Calculated properties

formula	space group	system	method	result	expt.
rhombohedral CeCoF$_6$	R-3	-	r2SCAN+U	mean atomic volume 16 Å³ per atom	-
orthorhombic LiFeZnP$_2$	Pccm	-	r2SCAN	ρ$_{calc}$ 3.57 g/cc; cohesive energy (E$_{coh}$) 3.25 eV per atom	-
orthorhombic AgTcO(PO$_4$)	Pna2$_1$	-	r2SCAN	ρ$_{calc}$ 5.24 g/cc; formation energy with respect to competing phases 51 meV per atom; cohesive energy (E$_{coh}$) 5.01 eV per atom	-
monoclinic HgPt$_2$I$_6$	P2$_1$/c	without spin polarization	r2SCAN+rVV10	ρ$_{calc}$ 6.76 g/cc; cohesive energy (E$_{coh}$) 2.59 eV per atom	-
layered LiVO2	R-3m	-	PBE	ρ$_{calc}$ 4.23 g/cc; formation energy with respect to competing phases 12 meV per atom; cohesive energy (E$_{coh}$) 5.55 eV per atom; DOS(E$_F$) 0.28 per eV per atom	density = 4.4 g/cm³
cubic RbBiF$_6$	Fm-3m	-	PBE0	calculated lowest direct bandgap 6.70 eV; ρ$_{calc}$ 3.03 g/cc; formation energy with respect to competing phases -97 meV per atom	-
tetragonal Gd$_2$AlGe$_2$	P4/mbm	-	r2SCAN	max. atomic moment 7.13 μ_B; magnetization 0.00 T; magnitude of the spin polarization at the Fermi level 0.0 %; lowest energy among non-FM spin configurations, referenced to FM -36 meV per magnetic atom	-
tetragonal K$_3$IrO$_2$	P4$_2$/mnm	-	r2SCAN	max. atomic moment 0.85 μ_B; magnetization 0.17 T; lowest energy among non-FM spin configurations, referenced to FM 1 meV per magnetic atom	-